## Nb5HfC3N3 [P3m1, #156]
r²SCAN results
density of states within about 0.4 eV of the Fermi level: 0.310 states/eV per atom

## Fe6Ta3ZrHf2 [Cmmm, #65]
GGA-PBEsol results
density of states within about 0.4 eV of the Fermi level: 0.748 states/eV per atom
spin polarisation near the Fermi level: 48.26 %
shear modulus (Hill average): 71.28 GPa
Young's modulus (Hill average): 191.7 GPa
largest spin moment on one atom: 0.701 μB
Poisson's ratio (Hill average): 0.345

## ZrTaC2 [P-3m1]
HSE results
density of states within about 0.4 eV of the Fermi level: 0.198 states/eV per atom

## GaRu4Sr2GeAs2 [Amm2, #38]
vdW-DF-cx results
density of states within about 0.4 eV of the Fermi level: 0.549 states/eV per atom
energy of mixing from SrRu2GeAs and SrRu2GaAs in the I4mm structure: -1.977 meV/atom

## platinum digermanide [Pnnm, #58]
WC results
density of states within about 0.4 eV of the Fermi level: 0.384 states/eV per atom

## TiZr3Se8 [R-3m, #166]
LDA results
remark: doubtful
density of states within about 0.4 eV of the Fermi level: 0.201 states/eV per atom

## BiIn2Ca [C2/m, #12]
LDA results
density of states within about 0.4 eV of the Fermi level: 0.430 states/eV per atom

## PdNiCo4Sc6 [I4/mmm, #139]
PBEsol+SOC results
density of states within about 0.4 eV of the Fermi level: 0.593 states/eV per atom
largest spin moment on one atom: 0.649 μB
largest orbital moment on one atom, in size: 0.034 μB

## GaAg2ZnBa [I4mm, #107]
AM05 results
density of states within about 0.4 eV of the Fermi level: 0.537 states/eV per atom
energy of mixing from BaZn3Ga and BaAg3Ga in the I4mm structure: -9.695 meV/atom

## CuAl2-type iron distannide
GGA-PBEsol results
remark: not the ground state
density of states within about 0.4 eV of the Fermi level: 0.629 states/eV per atom
spin polarisation near the Fermi level: -32.49 %
largest spin moment on one atom: 1.566 μB
observed: ordered moment = 1.6 μB (tetragonal, for Fe, neutron diffraction)

## AuLiNi6Pt4 [I4/mmm, #139], fixed Pt4Pd6LiAu cell
vdW-DF results
density of states within about 0.4 eV of the Fermi level: 1.433 states/eV per atom
spin polarisation near the Fermi level: -51.46 %
largest spin moment on one atom: 0.752 μB

## SnPtLa [P-6m2, #187]
HSE results
density of states within about 0.4 eV of the Fermi level: 0.381 states/eV per atom
highest zone-centre vibration of the computed cell: 186.7 cm⁻¹